Calculated properties

Ni<sub>9</sub>InSn<sub>2</sub> (#123) | DFT (r2SCAN) | nearest-neighbour spacing d(Ni–Ni): 2.60 Å | shortest Ni–Sn bond length: 2.60 Å | shortest Ni–In bond length: 2.61 Å
Tl<sub>3</sub>Er<sub>3</sub>PaS<sub>8</sub> (#166) | r2SCAN+rVV10 (remark: 4f levels left out) | calculated band gap E<sub>g</sub>: 0.6 eV
TbCd<sub>3</sub> (#194) | DFT (r2SCAN) | mean Tb Bader volume: 19.0 Å^3 | mean Cd Bader volume: 24.6 Å^3
BaLaCuTeSe2 (Cmcm) | hybrid DFT (HSE06) | calculated minimum vertical gap between the valence and conduction bands: 1.86 eV | calculated E<sub>g</sub>^SOC: 1.56 eV | calculated minimum direct band gap with spin-orbit coupling: 1.71 eV
Li<sub>2</sub>B<sub>2</sub>Se<sub>5</sub> (#15) | DFT (r2SCAN) | modulus of elasticity in shear: 32.1 GPa | Young's modulus E: 78.1 GPa | lateral contraction ratio ν: 0.22 | calculated density: 4.27 g/cm3 | hydrostatic bulk modulus: 45.1 GPa | elastic anisotropy index Aᵁ: 0.67
Ag2InAl2 (P4/mbm) | DFT (r2SCAN) | resistivity–mean free path product along the worst axis: 13.4 ×10⁻¹⁶ Ω m²
SrRh<sub>5</sub>P<sub>2</sub> (#71) | DFT (r2SCAN) | volume per atom: 16 A^3/atom
ZrTeSe (#186) | r2SCAN+rVV10 | formation energy from the elements: -1.3 eV per atom
Hf<sub>6</sub>In<sub>5</sub>Sb (#65) | DFT (r2SCAN) | unscreened intraband plasma energy: 4.64 eV | smallest principal Drude plasma energy ħω_p: 3.34 eV | lowest plasmon frequency: 14.68 eV | opaque-surface solar absorptance α<sub>sol</sub>: 42 % | visible transmittance T<sub>vis</sub> at a film thickness of 10 nm: 24 % | width of the photon-energy range with hyperbolic dispersion: 0.00 eV
Sr<sub>3</sub>Ag<sub>2</sub>Al<sub>7</sub> (#166) | DFT (r2SCAN) | mean Sr Bader volume: 19.3 Å^3 | mean Ag Bader volume: 25.8 Å^3 | mean Al Bader volume: 21.8 Å^3
MgV<sub>2</sub>O<sub>2</sub>(PO<sub>4</sub>)<sub>2</sub> (#1) | r2SCAN+U | depth of the other spin channel's band edge below the valence band maximum: 1.33 eV | absolute difference between majority- and minority-spin CBM energies: 0.83 eV
MnRh<sub>2</sub>IrO<sub>8</sub> (#65) | hybrid DFT (HSE06) | calculated band gap in one spin channel: 1.81 eV